When a surface O atom (bonded to H and Al, and to W of the adsorbate; donating 2 H bonds to O; 0.3 Å above the adsorbate-free surface's top heavy atom) beside intact adsorbed WOF4 on hydroxylated α-Al2O3(0001), with 15.3 bridging OH per nm² (coverage 0.73 per nm²) is calculated with HSE06 ΔSCF on r2SCAN+rVV10 geometries (remark: its lab check passed, but had no case like this), the BE(O 1s) relative to E_vac of the surface prior to adsorption (single-line experimental calibration) is 536.04 eV and the O 1s relative binding energy (substrate line set to zero) is 1.88 eV.
We ran HSE06 ΔSCF on r2SCAN+rVV10 geometries on a surface O atom (bonded to Si, and to Si of the adsorbate; 0.8 Å below the adsorbate-free surface's top heavy atom) beside reacted Si2Cl6 (split into Cl5Si2 (on O) and Cl (on Si)) on dried amorphous SiO₂ surface with strained, exposed Si and a free OH density of 1.4 nm⁻² (coverage 0.69 per nm²) (remark: its lab check passed, but had no case like this; one small patch, and a learned potential made the glass; the surface is metastable, as it has a lower form; other products may be lower) and found that its BE(O 1s) relative to E_vac of the surface prior to adsorption (single-line experimental calibration) is 538.12 eV and its O 1s relative binding energy (substrate line set to zero) is -0.04 eV.
When a surface O atom (bonded to 2 Hf, and to Mo of the adsorbate; 0.5 Å below the adsorbate-free surface's top heavy atom) beside intact adsorbed MoOCl4 on hydroxylated monoclinic HfO₂ (1̄11) facet with 2.3 terminal OH and 2.3 μ-OH groups per nm² (coverage 0.76 per nm²) is calculated with PBEsol ΔSCF on r2SCAN+rVV10 geometries (remark: its lab check passed, but had no case like this; partly dissociated, with a bond stretched by over 18%; a bond of the surface opens), the BE(O 1s) relative to E_vac of the surface prior to adsorption (single-line experimental calibration) is 536.26 eV and the O 1s relative binding energy (substrate line set to zero) is 0.92 eV.